DFT results

## CsCuS4 (P-1)
r²SCAN+SOC results
SOC-induced valence-band spin splitting: 0.00 meV
spin-splitting coefficient α_VB: 0.00 eV Å
conduction-electron spin splitting: 0.00 meV
spin-splitting coefficient α_CB: 0.00 eV Å

## CsRbCa2Sb2 (P4mm)
r²SCAN+SOC results
SOC-induced valence-band spin splitting: 0.00 meV
conduction-electron spin splitting: 0.00 meV

## KLi2PS4 (I-42m)
r²SCAN+SOC results
SOC-induced valence-band spin splitting: 14 meV
conduction-electron spin splitting: 0.00 meV

## hambergite (Be2(BO3)(OH))
r²SCAN+SOC results
SOC-induced valence-band spin splitting: 0.00 meV
spin-splitting coefficient α_VB: 0.00 eV Å
conduction-electron spin splitting: 0.00 meV
spin-splitting coefficient α_CB: 0.00 eV Å

## sodium germanate (Cmc2_1, #36)
r²SCAN+SOC results
SOC-induced valence-band spin splitting: 0.00 meV
conduction-electron spin splitting: 0.00 meV

## RbKMg2Bi2 (P4mm, #99)
r²SCAN+SOC results
SOC-induced valence-band spin splitting: 0.00 meV
conduction-electron spin splitting: 0.00 meV

## CeAcN2I (P2_1/m, #11)
r²SCAN+SOC results
SOC-induced valence-band spin splitting: 0.00 meV
spin-splitting coefficient α_VB: 0.00 eV Å
conduction-electron spin splitting: 0.00 meV
spin-splitting coefficient α_CB: 0.00 eV Å

## Mg2InVO6 (R3, #146)
r²SCAN+SOC results
SOC-induced valence-band spin splitting: 18 meV
conduction-electron spin splitting: 0.00 meV